Relaxed structures from a DFT study of N on Si's site at the threading edge (a-type) dislocation in SiC (P63mc)

They can include metastable forms and reference structures, such as a clean host or a free molecule. Learned potentials proposed many of the starting structures, and made any amorphous part.

The defect in the dipole's cell (C240NSi239, charge +1), relaxed in r2SCAN:
480
Lattice="13.9724 -16.1839 0.0157 16.7774 16.1839 -0.0009 0 0 10.0766" pbc="T T T"
Si 3.008 -3.271 0.006
Si 8.904 -3.329 0.009
Si 11.854 -3.199 0.008
Si 9.947 -0.521 0.007
Si 12.962 -0.446 0.006
Si 16.024 -0.384 0.008
Si 26.495 -0.41 0.013
Si 29.591 -0.443 0.014
Si 23.331 -0.294 0.02
Si 4.048 2.109 0.013
Si 7.651 2.1 0.024
Si 9.011 4.913 0.002
Si 21.184 5.195 0.01
Si 19.653 7.725 0.006
Si 18.178 10.348 0.006
Si 12.037 10.409 0.001
Si 16.809 13.047 0.002
Si 13.743 13.077 -0.001
Si 4.804 -0.774 0.078
Si 7.11 -0.8 0.111
Si 19.167 -0.248 0.07
C 5.958 -3.474 1.849
C 19.705 2.612 1.844
C 13.582 7.712 1.839
C 16.589 7.734 1.836
C 15.135 10.355 1.837
C 14.843 -13.97 1.902
C 10.424 -11.257 1.891
C 13.495 -11.278 1.9
C 16.63 -11.313 1.91
C 8.996 -8.597 1.884
C 12.037 -8.608 1.894
C 15.119 -8.589 1.902
C 18.239 -8.564 1.908
C 21.34 -8.541 1.91
C 7.484 -6.01 1.877
C 10.504 -5.963 1.888
C 13.532 -5.905 1.896
C 16.623 -5.842 1.9
C 22.901 -5.76 1.906
C 19.764 -5.726 1.912
C 8.907 -3.361 1.885
C 3.021 -3.268 1.887
C 11.854 -3.223 1.896
C 14.89 -3.164 1.897
C 24.611 -3.081 1.907
C 18.027 -3.049 1.903
C 21.385 -2.947 1.894
C 7.29 -0.755 1.938
C 4.673 -0.685 1.927
C 1.831 -0.499 1.877
C 10.033 -0.54 1.886
C 12.971 -0.455 1.891
C 29.586 -0.452 1.901
C 15.982 -0.39 1.895
C 26.526 -0.422 1.902
C 23.419 -0.314 1.903
C 18.966 -0.12 1.89
C 4.109 2.095 1.898
C 7.513 2.061 1.905
C 10.782 2.221 1.894
C 28.509 2.244 1.895
C 13.88 2.3 1.882
C 25.481 2.297 1.885
C 16.847 2.405 1.862
C 22.582 2.484 1.857
C 5.824 4.815 1.895
C 8.983 4.89 1.902
C 12.109 4.983 1.893
C 15.154 5.039 1.88
C 24.191 5.025 1.878
C 18.139 5.129 1.876
C 21.175 5.14 1.883
C 22.719 7.648 1.879
C 10.48 7.673 1.894
C 19.641 7.695 1.883
C 21.2 10.215 1.874
C 18.177 10.331 1.882
C 12.052 10.387 1.887
C 16.812 13.022 1.89
C 13.764 13.051 1.891
Si 13.207 -14.864 2.53
Si 11.918 -12.166 2.527
Si 15.018 -12.185 2.526
Si 10.498 -9.496 2.526
Si 13.566 -9.496 2.527
Si 16.673 -9.493 2.528
Si 19.793 -9.509 2.527
Si 9.002 -6.861 2.524
Si 5.95 -6.82 2.522
Si 12.031 -6.839 2.525
Si 15.097 -6.785 2.526
Si 18.217 -6.711 2.528
Si 21.327 -6.68 2.532
Si 4.451 -4.25 2.515
Si 7.456 -4.294 2.516
Si 10.422 -4.211 2.522
Si 13.414 -4.119 2.524
Si 16.515 -4.03 2.525
Si 26.133 -4.006 2.533
Si 22.967 -3.938 2.548
Si 19.725 -3.846 2.541
Si 5.975 -1.775 2.511
Si 8.726 -1.615 2.522
Si 3.189 -1.506 2.534
Si 11.57 -1.438 2.52
Si 14.562 -1.376 2.513
Si 27.999 -1.353 2.535
Si 24.9 -1.305 2.544
Si 17.682 -1.249 2.501
Si 5.723 0.969 2.471
Si 9.29 1.183 2.506
Si 2.37 1.252 2.507
Si 12.44 1.319 2.512
Si 15.473 1.389 2.506
Si 23.917 1.444 2.536
Si 26.918 1.351 2.53
Si 18.392 1.538 2.48
Si 4.212 3.912 2.502
Si 7.425 3.897 2.502
Si 10.597 4.023 2.512
Si 13.681 4.087 2.511
Si 25.645 4.066 2.524
Si 16.694 4.162 2.507
Si 22.654 4.229 2.531
Si 19.663 4.311 2.528
Si 8.934 6.724 2.517
Si 12.052 6.788 2.505
Si 15.099 6.813 2.489
Si 24.231 6.761 2.524
Si 18.107 6.86 2.511
Si 21.178 6.851 2.526
Si 19.668 9.418 2.521
Si 10.478 9.492 2.517
Si 13.586 9.485 2.489
Si 16.637 9.474 2.493
Si 15.255 12.129 2.508
Si 18.269 12.08 2.521
Si 17.059 14.801 2.519
Si 21.094 1.824 2.649
Si 21.882 -1.257 2.658
C 5.956 -1.864 4.328
C 13.257 -14.875 4.429
C 11.94 -12.176 4.423
C 15.037 -12.191 4.426
C 10.505 -9.506 4.417
C 13.574 -9.503 4.423
C 16.681 -9.496 4.43
C 19.8 -9.522 4.437
C 9.003 -6.873 4.407
C 12.029 -6.851 4.417
C 5.943 -6.829 4.402
C 15.094 -6.792 4.426
C 18.22 -6.716 4.435
C 21.331 -6.692 4.439
C 4.443 -4.279 4.387
C 7.456 -4.325 4.392
C 10.418 -4.237 4.406
C 13.393 -4.134 4.419
C 16.497 -4.039 4.43
C 26.16 -4.02 4.433
C 19.735 -3.833 4.444
C 8.752 -1.691 4.402
C 3.232 -1.529 4.408
C 11.528 -1.465 4.415
C 14.506 -1.402 4.411
C 28.061 -1.376 4.429
C 17.606 -1.3 4.396
C 21.967 -1.284 4.405
C 24.977 -1.31 4.428
C 5.664 1.053 4.417
C 9.267 1.185 4.423
C 2.408 1.253 4.419
C 12.386 1.311 4.417
C 26.971 1.336 4.423
C 15.41 1.381 4.411
C 23.967 1.421 4.414
C 18.308 1.58 4.392
C 21.116 1.688 4.389
C 4.218 3.921 4.413
C 7.42 3.872 4.417
C 10.59 4.019 4.417
C 13.663 4.077 4.411
C 25.659 4.054 4.419
C 16.671 4.163 4.404
C 22.666 4.222 4.407
C 19.641 4.299 4.405
C 8.939 6.712 4.421
C 12.065 6.784 4.43
C 15.095 6.805 4.388
C 21.164 6.846 4.404
C 24.232 6.76 4.409
C 18.086 6.863 4.42
C 19.66 9.408 4.397
C 10.492 9.474 4.42
C 13.594 9.477 4.392
C 16.644 9.468 4.384
C 15.279 12.1 4.427
C 18.286 12.066 4.398
C 17.111 14.776 4.415
C 22.984 -3.978 4.456
Si 14.876 -13.975 5.05
Si 10.438 -11.267 5.047
Si 13.51 -11.286 5.046
Si 16.637 -11.317 5.042
Si 8.999 -8.604 5.045
Si 12.04 -8.618 5.045
Si 15.12 -8.596 5.045
Si 18.24 -8.574 5.046
Si 21.34 -8.551 5.048
Si 7.482 -6.029 5.042
Si 10.499 -5.98 5.044
Si 13.521 -5.917 5.044
Si 16.613 -5.852 5.046
Si 19.765 -5.736 5.045
Si 5.955 -3.52 5.046
Si 8.897 -3.417 5.048
Si 3.049 -3.281 5.034
Si 11.824 -3.242 5.043
Si 14.856 -3.18 5.043
Si 18.008 -3.068 5.049
Si 24.639 -3.083 5.049
Si 4.789 -0.701 5.002
Si 12.898 -0.469 5.046
Si 15.872 -0.379 5.046
Si 26.597 -0.436 5.047
Si 23.486 -0.344 5.027
Si 7.504 2.02 5.04
Si 4.11 2.109 5.024
Si 10.756 2.215 5.037
Si 28.547 2.233 5.05
Si 13.837 2.285 5.04
Si 25.514 2.28 5.049
Si 16.793 2.412 5.048
Si 22.591 2.464 5.033
Si 19.722 2.562 5.037
Si 5.823 4.804 5.032
Si 8.976 4.868 5.029
Si 12.104 4.972 5.031
Si 15.141 5.03 5.026
Si 24.199 5.022 5.045
Si 18.129 5.122 5.04
Si 21.171 5.121 5.035
Si 22.715 7.638 5.041
Si 10.487 7.662 5.032
Si 13.605 7.717 5.032
Si 16.567 7.741 5.037
Si 19.635 7.691 5.037
Si 21.199 10.202 5.039
Si 15.145 10.323 5.035
Si 18.188 10.326 5.025
Si 12.063 10.38 5.025
Si 13.798 13.038 5.033
Si 16.847 13.009 5.036
Si 22.912 -5.781 5.053
Si 21.438 -2.936 5.063
Si 7.264 -1.015 5.097
Si 9.962 -0.557 5.063
Si 1.911 -0.508 5.058
Si 29.654 -0.462 5.056
Si 18.678 -0.053 5.104
C 14.864 -13.973 6.944
C 10.435 -11.254 6.933
C 13.502 -11.275 6.936
C 16.629 -11.31 6.938
C 9 -8.58 6.925
C 12.038 -8.599 6.932
C 15.119 -8.587 6.938
C 18.243 -8.577 6.945
C 21.354 -8.549 6.948
C 7.484 -5.998 6.916
C 10.495 -5.946 6.926
C 13.524 -5.898 6.934
C 16.619 -5.847 6.943
C 19.758 -5.743 6.946
C 5.952 -3.499 6.907
C 3.038 -3.281 6.903
C 8.871 -3.346 6.915
C 11.817 -3.217 6.927
C 14.866 -3.162 6.933
C 18.011 -3.066 6.944
C 24.602 -3.071 6.948
C 5.13 -0.784 6.876
C 6.771 -0.806 6.89
C 2.026 -0.52 6.94
C 9.809 -0.539 6.941
C 12.871 -0.462 6.932
C 29.677 -0.468 6.944
C 15.909 -0.403 6.925
C 26.605 -0.446 6.94
C 18.943 -0.296 6.89
C 23.548 -0.339 6.913
C 4.107 2.112 6.928
C 7.591 2.094 6.937
C 10.805 2.248 6.933
C 28.539 2.237 6.939
C 13.875 2.3 6.93
C 25.515 2.289 6.935
C 16.859 2.38 6.927
C 19.725 2.606 6.9
C 22.622 2.552 6.896
C 5.836 4.797 6.934
C 9.008 4.908 6.925
C 12.136 5.027 6.924
C 15.163 5.034 6.915
C 24.202 5.054 6.924
C 18.123 5.168 6.917
C 21.167 5.185 6.904
C 10.523 7.684 6.928
C 19.597 7.719 6.913
C 22.707 7.672 6.917
C 21.193 10.223 6.912
C 18.183 10.341 6.906
C 12.051 10.397 6.922
C 13.801 13.011 6.925
C 16.826 12.994 6.918
C 22.888 -5.746 6.954
C 21.32 -2.883 6.965
C 13.737 7.8 6.979
C 16.44 7.832 6.983
C 15.132 10.187 6.979
Si 4.578 -2.491 7.546
Si 22.325 0.849 7.535
Si 20.11 0.919 7.545
Si 21.19 3.489 7.55
N 15.112 8.611 7.529
Si 13.354 -13.053 7.57
Si 16.521 -13.112 7.571
Si 11.987 -10.372 7.566
Si 15.082 -10.391 7.566
Si 18.231 -10.432 7.568
Si 8.962 -10.316 7.567
Si 7.483 -7.712 7.564
Si 10.519 -7.703 7.565
Si 13.567 -7.691 7.565
Si 16.666 -7.67 7.566
Si 19.786 -7.611 7.568
Si 5.957 -5.182 7.563
Si 8.964 -5.094 7.567
Si 11.969 -5.004 7.563
Si 15.027 -4.965 7.564
Si 18.14 -4.886 7.565
Si 24.482 -4.864 7.568
Si 21.315 -4.778 7.572
Si 7.341 -2.544 7.569
Si 10.248 -2.326 7.564
Si 13.259 -2.256 7.562
Si 16.335 -2.198 7.562
Si 26.26 -2.22 7.57
Si 19.525 -2.071 7.556
Si 23.074 -2.081 7.569
Si 3.755 0.339 7.568
Si 8.089 0.34 7.587
Si 0.557 0.44 7.562
Si 11.237 0.46 7.569
Si 14.29 0.517 7.568
Si 25.155 0.52 7.567
Si 28.207 0.468 7.573
Si 17.281 0.617 7.577
Si 5.842 2.927 7.571
Si 9.13 3.098 7.559
Si 12.29 3.209 7.561
Si 27.069 3.165 7.568
Si 15.316 3.259 7.563
Si 24.126 3.319 7.561
Si 18.236 3.416 7.561
Si 7.396 5.774 7.555
Si 10.534 5.869 7.556
Si 13.659 5.935 7.569
Si 16.592 6.001 7.573
Si 19.645 6.006 7.562
Si 22.71 5.958 7.563
Si 21.169 8.515 7.561
Si 8.925 8.597 7.559
Si 12.06 8.63 7.568
Si 18.103 8.627 7.571
Si 13.622 11.229 7.568
Si 16.708 11.222 7.568
Si 19.732 11.164 7.555
Si 15.379 13.943 7.557
Si 18.416 13.889 7.556
C 15.101 8.621 9.252
C 8.95 -10.31 9.448
C 7.49 -7.696 9.443
C 5.96 -5.151 9.434
C 8.98 -5.076 9.45
C 4.52 -2.478 9.428
C 7.399 -2.502 9.436
C 3.562 0.367 9.436
C 8.286 0.378 9.443
C 17.442 0.618 9.443
C 20.402 0.901 9.429
C 22.033 0.858 9.428
C 15.359 3.28 9.442
C 24.092 3.323 9.435
C 18.287 3.403 9.425
C 21.196 3.534 9.416
C 13.632 5.926 9.447
C 16.647 5.978 9.441
C 19.657 6.018 9.44
C 22.716 5.976 9.44
C 21.189 8.525 9.441
C 18.141 8.611 9.443
C 19.713 11.166 9.444
C 13.606 11.291 9.449
C 16.692 11.273 9.446
C 18.368 13.91 9.447
C 14.429 -15.729 9.462
C 16.491 -13.103 9.474
C 13.316 -13.042 9.465
C 11.974 -10.363 9.459
C 15.071 -10.383 9.468
C 18.23 -10.433 9.475
C 10.522 -7.695 9.453
C 13.569 -7.679 9.462
C 16.669 -7.663 9.469
C 19.781 -7.602 9.475
C 11.985 -4.986 9.458
C 15.044 -4.949 9.462
C 18.153 -4.871 9.468
C 24.475 -4.86 9.469
C 21.316 -4.779 9.476
C 10.299 -2.301 9.453
C 13.311 -2.236 9.458
C 16.388 -2.178 9.463
C 26.207 -2.195 9.469
C 19.58 -2.051 9.48
C 23.023 -2.087 9.474
C 11.345 0.48 9.451
C 14.39 0.535 9.455
C 25.024 0.542 9.465
C 28.121 0.482 9.464
C 5.845 2.885 9.468
C 9.162 3.111 9.465
C 12.322 3.216 9.456
C 27.03 3.179 9.455
C 7.394 5.776 9.462
C 10.537 5.875 9.459
C 8.912 8.598 9.46
C 12.017 8.613 9.451
C 15.328 13.961 9.45
Si 13.565 7.711 10.012
Si 16.624 7.729 10.019
Si 15.135 10.401 10.013
Si 14.812 -13.963 10.089
Si 13.482 -11.266 10.086
Si 16.611 -11.304 10.089
Si 10.416 -11.242 10.084
Si 8.997 -8.573 10.082
Si 12.034 -8.591 10.083
Si 15.113 -8.58 10.084
Si 18.236 -8.572 10.085
Si 21.335 -8.543 10.088
Si 7.486 -5.976 10.082
Si 10.504 -5.939 10.083
Si 13.534 -5.886 10.082
Si 16.627 -5.835 10.082
Si 19.756 -5.742 10.088
Si 22.882 -5.739 10.085
Si 5.954 -3.434 10.064
Si 14.901 -3.146 10.081
Si 24.57 -3.052 10.087
Si 18.045 -3.046 10.08
Si 21.321 -2.911 10.073
Si 1.901 -0.497 10.07
Si 10.851 2.245 10.079
Si 13.932 2.309 10.075
Si 25.457 2.309 10.081
Si 28.486 2.252 10.086
Si 16.928 2.384 10.065
Si 22.561 2.533 10.064
Si 19.811 2.577 10.06
Si 5.831 4.795 10.072
Si 12.128 4.996 10.076
Si 15.183 5.041 10.079
Si 18.182 5.125 10.077
Si 24.186 5.051 10.078
Si 10.475 7.687 10.074
Si 22.728 7.682 10.08
Si 21.203 10.245 10.079

The defect in the dipole's cell (C240NSi239, net moment 1 μB), relaxed in r2SCAN:
480
Lattice="13.9724 -16.1839 0.0157 16.7774 16.1839 -0.0009 0 0 10.0766" pbc="T T T"
Si 3 -3.264 0.004
Si 8.907 -3.322 0.008
Si 11.862 -3.198 0.007
Si 9.968 -0.523 0.006
Si 12.999 -0.455 0.007
Si 16.072 -0.41 0.015
Si 26.451 -0.408 0.015
Si 23.276 -0.292 0.05
Si 4.042 2.104 0.01
Si 7.673 2.095 0.023
Si 10.892 2.235 0.004
Si 19.874 2.562 0.018
Si 22.541 2.553 0.019
Si 9.031 4.906 0.001
Si 4.801 -0.77 0.075
Si 7.115 -0.796 0.109
Si 19.223 -0.292 0.061
C 5.955 -3.466 1.848
C 14.817 -13.97 1.899
C 13.482 -11.28 1.897
C 16.623 -11.322 1.907
C 10.412 -11.248 1.889
C 9.005 -8.573 1.88
C 12.035 -8.604 1.892
C 15.113 -8.598 1.9
C 18.232 -8.583 1.906
C 21.337 -8.55 1.909
C 7.487 -5.993 1.875
C 10.508 -5.95 1.886
C 13.533 -5.906 1.895
C 16.617 -5.86 1.899
C 19.748 -5.756 1.908
C 22.872 -5.734 1.908
C 8.911 -3.351 1.884
C 3.01 -3.258 1.886
C 11.863 -3.22 1.895
C 14.899 -3.173 1.897
C 18.023 -3.088 1.898
C 24.555 -3.06 1.898
C 21.289 -2.908 1.911
C 7.294 -0.751 1.937
C 4.668 -0.683 1.924
C 1.813 -0.493 1.875
C 10.055 -0.542 1.887
C 13.022 -0.464 1.894
C 16.081 -0.415 1.906
C 26.44 -0.409 1.907
C 29.544 -0.444 1.899
C 19.255 -0.28 1.946
C 23.232 -0.291 1.939
C 4.101 2.094 1.894
C 7.534 2.061 1.903
C 10.83 2.212 1.895
C 28.463 2.249 1.893
C 13.968 2.283 1.891
C 17.016 2.348 1.881
C 25.399 2.316 1.883
C 19.937 2.581 1.936
C 22.463 2.566 1.937
C 5.828 4.805 1.893
C 9 4.881 1.902
C 12.136 4.969 1.894
C 15.204 5.015 1.887
C 18.177 5.116 1.865
C 24.206 5.071 1.865
C 21.189 5.182 1.868
C 10.473 7.677 1.894
C 13.573 7.695 1.888
C 16.614 7.723 1.881
C 19.647 7.713 1.876
C 22.728 7.675 1.875
C 21.195 10.23 1.873
C 18.166 10.342 1.881
C 12.038 10.398 1.887
C 15.125 10.385 1.884
C 16.795 13.038 1.885
C 13.728 13.07 1.884
Si 13.168 -14.861 2.526
Si 11.899 -12.163 2.524
Si 15.005 -12.189 2.523
Si 10.495 -9.486 2.523
Si 13.559 -9.498 2.525
Si 16.667 -9.505 2.525
Si 19.793 -9.52 2.525
Si 5.948 -6.796 2.52
Si 9.005 -6.841 2.522
Si 12.03 -6.834 2.524
Si 15.092 -6.795 2.525
Si 18.207 -6.734 2.527
Si 21.317 -6.687 2.529
Si 7.456 -4.28 2.515
Si 4.442 -4.238 2.514
Si 10.427 -4.2 2.521
Si 13.419 -4.117 2.524
Si 16.509 -4.049 2.526
Si 26.094 -3.987 2.53
Si 19.694 -3.89 2.532
Si 22.899 -3.88 2.534
Si 5.974 -1.768 2.509
Si 8.736 -1.605 2.521
Si 3.176 -1.499 2.531
Si 11.603 -1.434 2.521
Si 14.625 -1.382 2.525
Si 17.78 -1.298 2.531
Si 24.752 -1.279 2.534
Si 27.933 -1.338 2.529
Si 5.723 0.966 2.469
Si 9.332 1.184 2.506
Si 2.35 1.254 2.504
Si 12.511 1.313 2.517
Si 15.591 1.367 2.52
Si 26.848 1.362 2.524
Si 18.61 1.458 2.532
Si 23.807 1.454 2.535
Si 4.21 3.907 2.5
Si 7.439 3.891 2.5
Si 10.626 4.015 2.512
Si 13.726 4.075 2.517
Si 16.76 4.127 2.517
Si 25.626 4.083 2.52
Si 19.702 4.328 2.522
Si 22.673 4.312 2.523
Si 8.938 6.719 2.515
Si 12.046 6.777 2.517
Si 15.117 6.799 2.518
Si 24.241 6.797 2.519
Si 18.132 6.852 2.517
Si 21.182 6.885 2.519
Si 19.657 9.433 2.519
Si 10.463 9.51 2.516
Si 13.576 9.489 2.516
Si 16.63 9.479 2.518
Si 18.251 12.09 2.519
Si 15.23 12.158 2.516
Si 17.028 14.811 2.514
Si 21.31 -1.044 2.582
N 21.198 2.156 2.601
C 21.192 1.988 4.007
C 5.957 -1.854 4.326
C 13.228 -14.865 4.424
C 11.928 -12.17 4.419
C 15.025 -12.191 4.423
C 10.503 -9.496 4.415
C 13.567 -9.505 4.421
C 16.672 -9.506 4.428
C 19.794 -9.531 4.434
C 9.007 -6.852 4.405
C 5.944 -6.807 4.4
C 12.028 -6.847 4.415
C 15.087 -6.802 4.425
C 18.207 -6.74 4.434
C 21.317 -6.695 4.436
C 4.436 -4.265 4.386
C 7.457 -4.31 4.39
C 10.422 -4.225 4.405
C 13.396 -4.134 4.419
C 16.489 -4.059 4.43
C 26.114 -3.995 4.433
C 19.692 -3.884 4.443
C 22.905 -3.883 4.445
C 8.761 -1.681 4.402
C 3.22 -1.519 4.407
C 11.558 -1.461 4.417
C 14.565 -1.405 4.419
C 27.989 -1.35 4.423
C 17.701 -1.318 4.418
C 24.818 -1.291 4.421
C 5.657 1.053 4.413
C 9.298 1.182 4.422
C 2.392 1.26 4.415
C 12.441 1.302 4.42
C 15.494 1.35 4.416
C 23.943 1.435 4.411
C 26.932 1.351 4.417
C 18.455 1.451 4.412
C 4.214 3.919 4.41
C 7.427 3.866 4.415
C 10.606 4.004 4.416
C 13.695 4.062 4.416
C 16.726 4.111 4.415
C 25.652 4.07 4.416
C 19.671 4.32 4.391
C 22.695 4.302 4.391
C 8.93 6.705 4.418
C 12.037 6.767 4.417
C 15.107 6.788 4.413
C 18.121 6.846 4.403
C 24.247 6.795 4.405
C 21.178 6.871 4.396
C 19.654 9.421 4.397
C 10.462 9.502 4.42
C 13.581 9.481 4.414
C 16.634 9.473 4.406
C 15.253 12.149 4.409
C 18.269 12.08 4.399
C 17.081 14.796 4.41
C 21.354 -1.049 4.473
Si 14.856 -13.974 5.046
Si 10.434 -11.257 5.045
Si 13.5 -11.286 5.043
Si 16.63 -11.324 5.039
Si 9.007 -8.58 5.043
Si 12.039 -8.613 5.043
Si 15.114 -8.604 5.043
Si 18.232 -8.59 5.045
Si 21.335 -8.559 5.047
Si 7.482 -6.013 5.041
Si 10.502 -5.967 5.043
Si 13.521 -5.918 5.043
Si 16.607 -5.867 5.046
Si 19.746 -5.761 5.046
Si 22.876 -5.742 5.048
Si 5.951 -3.51 5.044
Si 8.9 -3.407 5.047
Si 3.035 -3.272 5.033
Si 11.833 -3.238 5.043
Si 14.865 -3.186 5.044
Si 4.784 -0.698 5
Si 12.948 -0.477 5.047
Si 15.992 -0.421 5.042
Si 26.515 -0.413 5.041
Si 23.335 -0.283 5.029
Si 19.101 -0.244 5.045
Si 7.525 2.019 5.04
Si 4.103 2.109 5.021
Si 10.793 2.206 5.039
Si 28.521 2.24 5.045
Si 13.904 2.268 5.042
Si 19.77 2.574 4.965
Si 22.624 2.552 4.965
Si 5.825 4.796 5.03
Si 8.988 4.86 5.028
Si 12.117 4.957 5.035
Si 15.18 5.003 5.039
Si 18.157 5.111 5.045
Si 24.218 5.067 5.047
Si 21.185 5.153 5.031
Si 10.469 7.665 5.033
Si 13.569 7.687 5.036
Si 16.611 7.718 5.037
Si 19.646 7.701 5.036
Si 22.723 7.662 5.038
Si 21.192 10.216 5.038
Si 18.175 10.334 5.035
Si 12.048 10.391 5.034
Si 15.137 10.378 5.035
Si 16.827 13.029 5.034
Si 13.761 13.064 5.033
Si 17.998 -3.093 5.05
Si 24.582 -3.064 5.051
Si 21.301 -2.906 5.054
Si 7.268 -1.005 5.094
Si 9.985 -0.558 5.063
Si 1.892 -0.5 5.054
Si 29.612 -0.45 5.051
Si 16.908 2.331 5.054
Si 25.494 2.298 5.052
C 19.79 2.566 6.844
C 22.616 2.558 6.841
C 14.846 -13.971 6.94
C 13.493 -11.276 6.933
C 16.622 -11.317 6.935
C 10.43 -11.245 6.93
C 9.007 -8.566 6.923
C 12.037 -8.596 6.93
C 15.113 -8.596 6.936
C 18.234 -8.592 6.944
C 21.338 -8.56 6.946
C 7.486 -5.985 6.915
C 10.498 -5.938 6.924
C 13.523 -5.902 6.933
C 16.614 -5.864 6.942
C 19.748 -5.762 6.947
C 22.87 -5.738 6.949
C 5.952 -3.49 6.905
C 3.032 -3.271 6.903
C 8.874 -3.34 6.914
C 11.825 -3.217 6.927
C 14.872 -3.177 6.935
C 18.01 -3.093 6.948
C 24.567 -3.063 6.949
C 5.128 -0.779 6.875
C 6.775 -0.802 6.889
C 2.016 -0.507 6.937
C 9.828 -0.546 6.941
C 12.905 -0.473 6.934
C 29.646 -0.451 6.939
C 15.957 -0.432 6.93
C 26.556 -0.421 6.932
C 18.984 -0.341 6.91
C 23.5 -0.34 6.905
C 4.102 2.111 6.925
C 7.606 2.088 6.936
C 10.832 2.224 6.935
C 28.515 2.245 6.935
C 13.925 2.279 6.934
C 16.923 2.332 6.94
C 25.494 2.303 6.938
C 5.837 4.787 6.931
C 9.013 4.894 6.924
C 12.134 4.977 6.928
C 15.192 5.017 6.928
C 18.176 5.111 6.923
C 24.208 5.071 6.924
C 21.188 5.194 6.896
C 10.475 7.679 6.929
C 13.574 7.7 6.927
C 16.618 7.726 6.921
C 19.647 7.723 6.91
C 22.726 7.689 6.912
C 21.193 10.236 6.911
C 18.175 10.347 6.914
C 12.044 10.398 6.929
C 15.137 10.388 6.923
C 16.83 13.038 6.918
C 13.754 13.068 6.923
C 21.285 -2.886 6.96
Si 4.575 -2.487 7.544
Si 22.327 0.873 7.545
Si 21.204 3.495 7.528
Si 13.336 -13.053 7.567
Si 16.51 -13.117 7.568
Si 11.983 -10.369 7.564
Si 15.076 -10.398 7.564
Si 18.229 -10.444 7.566
Si 8.965 -10.301 7.566
Si 7.492 -7.698 7.561
Si 10.524 -7.694 7.564
Si 13.567 -7.694 7.564
Si 16.661 -7.684 7.565
Si 19.777 -7.628 7.567
Si 5.956 -5.172 7.562
Si 8.966 -5.085 7.566
Si 11.973 -5.002 7.562
Si 15.028 -4.975 7.564
Si 18.134 -4.905 7.565
Si 24.473 -4.864 7.567
Si 21.3 -4.784 7.57
Si 7.342 -2.538 7.568
Si 10.256 -2.327 7.564
Si 13.273 -2.263 7.561
Si 16.348 -2.218 7.562
Si 26.223 -2.194 7.565
Si 19.518 -2.088 7.569
Si 23.034 -2.084 7.571
Si 3.746 0.34 7.565
Si 8.104 0.336 7.585
Si 0.536 0.443 7.558
Si 11.265 0.447 7.569
Si 14.341 0.495 7.565
Si 25.115 0.532 7.566
Si 28.173 0.476 7.567
Si 17.362 0.554 7.571
Si 20.128 0.89 7.55
Si 5.846 2.92 7.569
Si 9.153 3.087 7.558
Si 12.32 3.183 7.561
Si 15.372 3.236 7.567
Si 27.051 3.174 7.569
Si 24.108 3.334 7.551
Si 18.303 3.37 7.551
Si 7.399 5.763 7.553
Si 10.539 5.856 7.554
Si 13.638 5.91 7.557
Si 16.659 5.971 7.56
Si 19.666 6.008 7.557
Si 22.718 5.978 7.558
Si 21.188 8.525 7.557
Si 8.905 8.591 7.553
Si 12.024 8.596 7.554
Si 15.1 8.615 7.556
Si 18.141 8.603 7.555
Si 19.722 11.169 7.555
Si 13.621 11.288 7.553
Si 16.693 11.27 7.554
Si 18.409 13.905 7.553
Si 15.357 13.961 7.551
C 8.952 -10.295 9.443
C 7.495 -7.682 9.44
C 5.96 -5.142 9.433
C 8.983 -5.068 9.448
C 4.517 -2.473 9.427
C 7.4 -2.497 9.435
C 3.554 0.366 9.434
C 8.302 0.373 9.442
C 20.426 0.895 9.431
C 22.036 0.884 9.428
C 24.069 3.338 9.441
C 18.351 3.377 9.441
C 21.208 3.549 9.394
C 16.675 5.979 9.443
C 19.67 6.028 9.432
C 22.722 5.997 9.432
C 21.194 8.538 9.438
C 15.1 8.623 9.448
C 18.138 8.612 9.442
C 19.708 11.175 9.444
C 13.604 11.296 9.449
C 16.677 11.279 9.447
C 18.359 13.916 9.444
C 15.31 13.968 9.447
C 14.409 -15.729 9.459
C 16.479 -13.109 9.471
C 13.295 -13.044 9.463
C 11.968 -10.36 9.457
C 15.065 -10.391 9.466
C 18.229 -10.447 9.473
C 10.526 -7.686 9.45
C 13.568 -7.683 9.461
C 16.665 -7.678 9.467
C 19.776 -7.62 9.473
C 22.879 -7.588 9.474
C 11.99 -4.986 9.457
C 15.046 -4.961 9.462
C 18.148 -4.894 9.467
C 24.46 -4.859 9.468
C 21.301 -4.787 9.477
C 10.307 -2.303 9.453
C 13.324 -2.246 9.458
C 16.399 -2.203 9.464
C 26.177 -2.187 9.465
C 19.576 -2.084 9.478
C 22.982 -2.084 9.477
C 11.375 0.468 9.452
C 14.438 0.513 9.459
C 24.983 0.545 9.468
C 28.087 0.485 9.462
C 17.508 0.574 9.469
C 5.85 2.878 9.466
C 9.188 3.102 9.466
C 12.366 3.199 9.46
C 27.006 3.185 9.456
C 15.424 3.254 9.455
C 7.402 5.763 9.461
C 10.553 5.866 9.46
C 13.656 5.921 9.454
C 12.025 8.604 9.454
Si 14.793 -13.967 10.085
Si 13.471 -11.269 10.084
Si 16.606 -11.313 10.086
Si 10.407 -11.236 10.082
Si 8.999 -8.558 10.079
Si 12.032 -8.589 10.082
Si 15.109 -8.589 10.083
Si 18.233 -8.588 10.084
Si 21.338 -8.553 10.087
Si 7.487 -5.963 10.08
Si 10.507 -5.93 10.081
Si 13.535 -5.89 10.082
Si 16.624 -5.852 10.081
Si 19.748 -5.763 10.085
Si 22.872 -5.739 10.086
Si 5.952 -3.427 10.063
Si 14.909 -3.157 10.081
Si 18.041 -3.073 10.079
Si 24.538 -3.048 10.081
Si 21.286 -2.923 10.084
Si 1.885 -0.497 10.067
Si 29.562 -0.442 10.087
Si 13.991 2.292 10.08
Si 17.002 2.348 10.079
Si 25.425 2.313 10.08
Si 28.458 2.252 10.084
Si 5.837 4.784 10.07
Si 12.159 4.988 10.077
Si 15.219 5.031 10.077
Si 18.205 5.119 10.069
Si 24.186 5.074 10.071
Si 21.192 5.212 10.074
Si 10.484 7.686 10.073
Si 13.581 7.71 10.074
Si 16.624 7.732 10.074
Si 19.652 7.738 10.077
Si 22.73 7.701 10.077
Si 21.198 10.257 10.077
Si 12.036 10.408 10.07
Si 15.126 10.396 10.073
Si 18.165 10.352 10.076
Si 16.794 13.049 10.075
Si 13.72 13.08 10.07
